Within r²SCAN, interstitial H near the interface of Si3N4 on the polar faces of Al0.25Ga0.75N (0.1 Å into the amorphous Si3N4 from interface 2, the N face, (000-1), of Al0.25Ga0.75N against Si3N4, bonded to 1 N at charge +1, bonded to 1 Si at charge -1, Fermi level at the VBM of Al0.25Ga0.75N, against H2 molecules) (remark: one site in one model; the H stays a proton, with its electrons on the stack's own atoms; not checked against measurements) is found to have a defect formation energy in charge state 0 of 1.48 eV. Within RPBE//rev-vdW-DF2, CH<sub>3</sub>O adsorbed on Mo(110) with an Cl precoverage of 8.9 nm⁻² (supercell area of 1.12 nm²) (remark: the same calculation in rev-vdW-DF2 missed its lab check on clean surfaces; the layer rearranges into a higher form than its reference, and a lower one may exist) is found to have an energy of formation from CH<sub>4</sub>(g), H<sub>2</sub>O(g) and H<sub>2</sub>(g) of 1.74 eV and a change in adsorption energy relative to the clean surface (positive = weaker binding) of 1.43 eV. Within HSE06, a near-interfacial silicon vacancy in a SiO<sub>2</sub>/Si<sub>0.5</sub>Ge<sub>0.5</sub> heterostructure ((001) orientation, Si<sub>0.5</sub>Ge<sub>0.5</sub> strained in plane to match silicon) (0.6 Å into the amorphous SiO2 from interface 1, at a site bonded to 1 Ge + 2 O + 1 Si, Fermi level at the VBM of Si0.5Ge0.5, against Si) (remark: one site in one model; its rebonding leaves an atom further out short of a bond; not converged with the cell's size; not checked against measurements) is found to have a defect formation energy in charge state 0 of 1.65 eV, a defect formation energy in charge state -1 of 1.71 eV and a defect formation energy in charge state -2 of 2.34 eV. Within r²SCAN, interstitial O near the interface of amorphous Al2O3 on bixbyite In2O3(001) (2.7 Å into the amorphous Al2O3 from interface 2, bonded to 1 Al + 1 In + 1 O at charge +2, bonded to 2 Al + 2 In at charge -2, Fermi level at the VBM of bixbyite In2O3, against O2 molecules) (remark: one site in one model; not checked against measurements) is found to have a defect formation energy in charge state 0 of 0.76 eV. an As vacancy near the interface of pseudomorphic Al0.25Ga0.75As on GaAs(001) (5.0 Å into the Al0.25Ga0.75As from interface 1, at a site bonded to 1 Al + 3 Ga, Fermi level at the VBM of GaAs, against grey As) was studied in HSE06 (remark: one site in one model; includes a wider rearrangement of the stack; not checked against measurements), where its defect formation energy in charge state 0 equals 3.83 eV and its defect formation energy in charge state -1 equals 4.44 eV. C on Si's site near the interface of nitrided SiO2 on the polar faces of 4H-SiC (1.1 Å into the 4H-SiC from interface 2, the C face, (000-1), of 4H-SiC against nitrided SiO2, at a site bonded to 2 C + 2 N, Fermi level at the VBM of 4H-SiC, against graphite and Si) was studied in HSE06 (remark: one site in one model; its depth differs with its charge; not checked against measurements), where its defect formation energy in charge state -4 equals 17.31 eV. Within r²SCAN+rVV10//rev-vdW-DF2, HCO* on CO-precovered Ru(10-15), 8.9 CO nm⁻² (supercell area of 1.35 nm²) (remark: the same calculation in rev-vdW-DF2 missed its lab check on clean surfaces; the layer rearranges into a higher form than its reference, and a lower one may exist; the search may have missed a lower arrangement of the layer) is found to have an energy of formation from CH<sub>4</sub>(g), H<sub>2</sub>O(g) and H<sub>2</sub>(g) of 1.32 eV and a change in adsorption energy relative to the clean surface (positive = weaker binding) of 0.67 eV. atomic P adsorbed on Al-terminated NiAl(100) was studied in rev-vdW-DF2 (remark: this method missed its lab check), where its ΔE<sub>f</sub> [PH<sub>3</sub>(g)/H<sub>2</sub>(g) reference] equals -2.01 eV. Within HISS, oxygen vacancy near the a-La<sub>2</sub>O<sub>3</sub>/a-SiO<sub>2</sub> interface (a-La<sub>2</sub>O<sub>3</sub>, 2.9 Å from interface 2, 4-La-bonded site, E<sub>F</sub> at a-La<sub>2</sub>O<sub>3</sub> VBM, chemical potential from the O<sub>2</sub> molecule) (remark: one site in one model; includes a wider rearrangement of the stack; the carrier is trapped on other atoms nearby; not converged with the cell's size; not checked against measurements) is found to have a defect formation energy in charge state +1 of 1.56 eV. Ni(CH2CHCH2)(CH2CCH2) adsorbed on Ni-terminated δ-Ni2Si(100) (axes b < a < c) precovered with 8.6 SiCl per nm² (1.05 nm² cell) was studied in RPBE//rev-vdW-DF2 (remark: the same calculation in rev-vdW-DF2 missed its lab check on clean surfaces; the surface itself rearranges; the layer rearranges into a lower form than its reference; an adsorbed state may be short-lived), where its formation energy (reference species: Ni(s), CH<sub>4</sub>(g), H<sub>2</sub>(g)) equals 9.98 eV. interstitial molecular O<sub>2</sub> in amorphous indium zinc oxide (In:Zn = 2:1) (at a site beside a void where it rests at charge 0 as a triplet O2 molecule, with O bonded to Zn at 2.45 Å, and O bonded to In at 2.59 Å, Fermi level at the conduction band minimum, against O2 gas) was studied in r²SCAN (remark: a learned potential made the glass; not checked against measurements, and a related check on crystals missed; without dispersion; one site in one model; in a larger cell the conduction band may take its electrons), where its formation energy in charge state -2 equals 1.15 eV. SiHI<sub>2</sub> at Si-terminated MoSi<sub>2</sub>(112) (tetragonal polymorph) precovered by 2.4 (CH<sub>3</sub>)<sub>3</sub>CN per nm² (supercell area of 1.65 nm²) was studied in RPBE//rev-vdW-DF2 (remark: the same calculation in rev-vdW-DF2 missed its lab check on clean surfaces), where its energy of formation from HI(g), SiH<sub>4</sub>(g) and H<sub>2</sub>(g) equals -0.43 eV. Within HSE06, Hf on Si's site near the interface of SiO2 on Si0.75Ge0.25(001) strained to Si (1.4 Å into the amorphous SiO2 from interface 1, at a site bonded to 4 O, Fermi level at the VBM of Si0.75Ge0.25, against hcp Hf and Si) (remark: one site in one model; a hybrid's energy for a metal is a doubtful reference; not checked against measurements) is found to have a defect formation energy in charge state 0 of -1.18 eV. Within RPBE on r²SCAN geometries, a neutral Mo vacancy in Mo3Al in Pm-3n (rich limits set by the pure elements or spontaneous vacancies, ignoring other compounds) (remark: not checked against measurements) is found to have an energy of formation at Mo-rich chemical potentials of 3.05 eV and an energy of formation at Al-rich chemical potentials of 2.74 eV. Within rev-vdW-DF2, adsorbed Mo(NH<sub>3</sub>)P on β-phase Mo<sub>2</sub>N(001) with a mixed Mo–N termination (remark: this method missed its lab check) is found to have a formation energy relative to Mo(s), NH<sub>3</sub>(g), PH<sub>3</sub>(g) and H<sub>2</sub>(g) of -2.00 eV. interstitial Si near the interface of HfO2/SiO2 on Si(001) (0.4 Å into the amorphous SiO2 from interface 2, the first interface of SiO2 with HfO2, bonded to 3 O + 1 Si at charge +2, bonded to 3 O + 1 Si at charge 0, Fermi level at the VBM of Si, against Si) was studied in HSE06 (remark: one site in one model; not converged with the cell's size; not checked against measurements), where its defect formation energy in charge state 0 equals 2.69 eV.